Simulation summary

VNi3Se4 (P-43m, cubic), Cr-for-Ni substitution, substituted fraction x = 1/12 by DFT (r2SCAN) => near-Fermi-level density of states (DOS, window half-width ≈ 0.4 eV) 0.712 states/eV per atom, spin polarization P close to the Fermi level -7.05 %, net magnetic moment of the simulation cell (spin only) 9.831 μ_B, maximum atom-resolved spin moment 2.798 μ_B